Al4AsP3 in P-43m, -0.75% biaxial strain in the (111) plane
functional: GFN1-xTB (tight binding)
volume: 21.2 Å³ per atom

InGaAlN3 in P3m1
functional: DFT (LDA)
remark: doubtful
mean electronic relative permittivity: 6.510

bismuth monoselenide in F-43m
functional: r2SCAN+D3(BJ)
density of states within about 0.2 eV of the Fermi level: 0.706 states/eV per atom
mean Fermi velocity: 6.485 10⁵ m/s

T-lanthanum cuprate in I4/mmm
functional: DFT-PBEsol
density of states within about 0.4 eV of the Fermi level: 0.155 states/eV per atom

B2 PtTi in Pm-3m
functional: EAM (force field)
shear modulus (Hill average): 27.62 GPa
Young's modulus (Hill average): 78.60 GPa
elastic constant C11: 173.5 GPa
elastic constant C12: 167.7 GPa
elastic constant C44: 78.65 GPa
Poisson's ratio (Hill average): 0.423

In4Ga3As7 in R3m, R3m-ordered, unlike-pair fraction 29%
functional: PET-OMAD-S+D3(BJ) (machine-learned potential)
formation energy: -0.16 eV per atom

In3Cu5O4 in C2/m, at 20 GPa
functional: DFT (r2SCAN)
density of states within about 0.4 eV of the Fermi level: 0.258 states/eV per atom

Sb in Pm-3m
functional: DFT (r2SCAN)
remark: doubtful
density of states within about 0.2 eV of the Fermi level: 0.451 states/eV per atom

Mo2VN3 in Pmn21
functional: PET-OMat-S (machine-learned potential)
shear modulus (Hill average): 182.1 GPa
Young's modulus (Hill average): 467.2 GPa

Bi2Sb2S3Se3 in R3m, +1% strain applied along the [1-100] axis
functional: r2SCAN+D3(BJ)
hole mass (harmonic mean over directions): 0.343 m_e

In3GaSe3S in P3m1, +0.8% biaxial strain in the (0001) plane
functional: PET-OMAD-S+D3(BJ) (machine-learned potential)
lowest optical phonon at the zone centre (negative if imaginary): 20.62 cm⁻¹

gallium phosphide, -2% (110) biaxial strain
functional: PW91
hole mass (harmonic mean over directions): 0.205 m_e
energy relative to the unstrained cell: 9.544 meV/atom
mean in-plane stress, positive in tension: -3.600 GPa
experiment: unstrained GaP (F-43m): hole mass = 0.5 m_e (298 K)

FePtNi2 in P2/m, +2.25% (010) biaxial strain
functional: DFT-PBEsol
magnetic moment: 1.15 μB per atom

Hf2TiVO8 in Cmm2
functional: DFT-PBE
remark: doubtful: the average over energy may be far from the value at the Fermi level itself, and can even change the other way
density of states within about 0.4 eV of the Fermi level: 0.273 states/eV per atom
spin polarisation near the Fermi level: 98.63 %

LaNi3 in R-3m, +0.5% biaxial strain in the (0001) plane
functional: DFT-PBEsol
energy relative to the unstrained cell: 0.518 meV/atom
mean in-plane stress, positive in tension: 1.124 GPa

boron phosphate in P21, at p = 15 GPa
functional: PBE0
calculated smallest direct gap: 10.19 eV